[BEEF-vdW] MgFeF₄ (C2/c, #15): magnetic moment = 0.67 μB per atom
[TASK] Hf₆CN₅ (Cmmm, #65), (010) surface plane, 6.8 Å film (remark: doubtful): WF = 1.15 eV
[LDA] PtTeSe4 (C2/m), sheet, 2 layers: CBM depth below vacuum = 5.17 eV
[HSE06] KTlO₂ (R-3m, #166), substitutional Ga on the Tl site, 1 in 13: computed largest energy gap near the Fermi level = 2.127 eV, computed energy gap between occupied and unoccupied states = 2.127 eV
[PET-OMat-S (machine-learned potential)] ScGa₂N₃ (Cmc2₁, #36), (010) surface plane, 8.6 Å film: surface energy = 1.44 J/m²
[PBEsol] Cd₃Ga (Cmcm, #63): volume per atom = 20.7 Å³ per atom
[r2SCAN+rVV10] La₆PtSe₅ (C2/m, #12): DOS within ~0.4 eV of E_F = 0.587 states/eV per atom
[mTASK] BaCa₂Mg₂Sn₂ (R-3m, #166): DOS within ~0.4 eV of E_F = 0.113 states/eV per atom
[optB88-vdW] ZrTa₂WC₄ (R3m, #160), (11-20) surface plane, 6.3 Å film: DOS within ~0.2 eV of E_F = 0.451 states/eV per atom
[PBEsol] TiMnO₄ (P2/c, #13), (001) surface plane, 4.9 Å film (remark: not the ground state): highest spin magnetic moment among all atomic sites = 2.358 μ_B
[HSE06] Pd₇Cu (Fm-3m, #225), substitutional Fe on the Cu site, 1 in 4: spin polarisation near the Fermi level = -69.08 %, highest spin magnetic moment among all atomic sites = 3.889 μ_B
[HSE06] SnS₂ (tin disulfide) (I-42d, #122), (110) surface plane, 6.1 Å film: CBM depth below vacuum = 5.03 eV; vs observed: SnS2 (P-3m1): electron affinity = 4.16 eV (single crystal, 300 K, slight surface contamination, possible band bending, XPS and IPES)
[PBEsol] YTiGe (I4/mmm, #139), neutral Ge vacancy defect, 30-atom cell, from the pure elements: formation energy E_f = 3.55 eV
[PBEsol] CaAsP2 (P-1), neutral Ca vacancy, 32-atom cell, from the pure elements: formation energy E_f = 3.60 eV
[PBEsol] Pd₆Cu₂Ge (C2/m, #12), substitutional Bi on the Ge site, 1 in 4: substitutional energy = 1.15 eV
[r²SCAN] Mg4AgGa5 (P4/mmm), (101) surface, 8.9 Å film: DOS within ~0.2 eV of E_F = 0.380 states/eV per atom
[r²SCAN] FeSi-type RuSi (P213), Br substituting for Ru, 1 in 16: lattice constant a = 4.731 Å, doped-site bond distance d_avg, averaged over the 13 nearest neighbours = 2.825 Å, relative change in volume per atom = 1.656 %
[HSE06] ZnCN₂ (zinc cyanamide) (I-42d, #122), (110) surface plane, 9.3 Å film: computed direct band gap = 4.916 eV
[optPBE-vdW] Bi2Si3O9 (P63/m): computed largest energy gap near the Fermi level = 3.541 eV, computed energy gap between occupied and unoccupied states = 3.541 eV
[LDA] L21 ScNi₂Al, substitutional Zn on the Ni site, 1 in 16 (remark: doubtful: it includes the strain energy of another functional's geometry): substitutional energy = 0.59 eV
[PBEsol+DMFT] Pd₅HgSe (P4/mmm, #123), substitutional Cl on the Se site, 1 in 4: max. long-lived d moment (PM state) = 0.025 μ_B, max. d-shell μ_inst = 0.684 μ_B
[r²SCAN] K₄Ba₄Hg₄Bi₃Sb (P-43m, #215): directionally averaged hole effective mass (harmonic mean) = 0.319 m₀, alloy formation enthalpy from the F-43m parent compounds KBaHgBi and KBaHgSb = 0.086 meV per atom
[r²SCAN] Mn₄PdPtNi₆ (C2/m, #12): mean bond length at the Pt site for 12-fold coordination = 2.602 Å, mean bond length at the Pd site for 12-fold coordination = 2.603 Å
[HSE06] Y3Ag3Si2Ge (P-62m), (10-10) surface, 18.1 Å film: WF = 2.73 eV
[r²SCAN] Ga₂Al₃P₃Sb₂ (Cm, #8): lattice constant a = 13.46 Å, cell length b = 4.056 Å, lattice constant c = 9.937 Å
[rVV10] ZrSnSe4 (Cmc21), P substituting for Se (site 4 of 4), 1 in 24 (remark: doubtful): substitutional energy = 1.01 eV
[GAM] titanium dioxide-II, substitutional P on the Ti site, 1 in 16 (remark: doubtful: it includes the strain energy of another functional's geometry): substitutional energy = 4.40 eV
[PBEsol] VMo₇ (P4/mmm, #123), substitutional W on the Mo site (site 2 of 4), 1 in 28: DOS within ~0.4 eV of E_F = 0.562 states/eV per atom
[r2SCAN+SOC] LaScPd2 (P4/mmm), (110) surface, 11.9 Å film: DOS within ~0.2 eV of E_F = 0.816 states/eV per atom
[r²SCAN] MnNiSe₂ (P-3m1, #164), neutral Ar in an interstitial position, 36-atom cell (remark: doubtful: the cells may be in different spin or electronic states, so their differences needn't come from the stated change): total magnetic moment per cell = 34.64 μ_B
[r2SCAN+rVV10] SrNiCuSi (P-6m2), Au substituting for Cu, 1 in 8: DOS within ~0.4 eV of E_F = 0.459 states/eV per atom
[HSE06] delafossite YCuO2 (R-3m), Ge substituting for Cu, 1 in 7: lattice constant a = 3.542 Å, lattice constant c = 16.95 Å, doped-site bond distance d_avg, averaged over the 2 nearest neighbours = 1.871 Å, relative change in volume per atom = 0.206 %